We ran PBEsol on lithium on the nickel site in GaNi2Sc4Zn (R-3m) (1 in every 8 substituted) and found that its ΔE_sub is 0.8 eV.
When a freestanding sheet of Ga2InSe2Te (Cm) (1L) is calculated with LDA, the computed direct band gap is 1.118 eV.
When AlIn2 (C2/c) is calculated with HSE06 (remark: doubtful: it includes the strain energy of another functional's geometry), the E_form is 0.1 eV per atom.
We ran r2SCAN on Cl2Cs2F4Rh (I4/mmm) and found that its magnetization M is 0.1 Bohr magnetons per atom.
When a (110) slab of FeRh2Ti3 (P4/mmm) (6.2 Å thick film) is calculated with r2SCAN+rVV10, the workfunction is 4.5 eV.
When tungsten on the gallium site in GaSb (1 in every 16 substituted) is calculated with PBEsol (remark: doubtful: a missing or small moment may come from starting with too little spin, or none), the net μ_spin per cell is 1.033 Bohr magnetons and the largest single-site spin moment (m_max) is 0.586 Bohr magnetons.
When C3Nb5Se6Ta (Cm) is calculated with PET-OMat-S (machine-learned potential) (remark: doubtful: it includes the strain energy of another functional's geometry), the E_form is -0.8 eV per atom.
We ran HSE06 on a neutral oxygen vacancy defect (5-fold site) in O5Sc4 (I4/m) (36-atom supercell, Sc-rich conditions) (remark: doubtful: it includes the strain energy of another functional's geometry) and found that its ΔEf is 0.6 eV.